Computed values

crystal & system & method & remark & lowest segregation energy, referenced to a substitutional site in bulk W (negative values favour segregation) [eV] \\
\hline
fluorine at the Σ13 (510)[001] symmetric tilt boundary of body-centered cubic W & 0.77 nm² per solute atom & r2SCAN & this method missed its lab check & -3.70 \\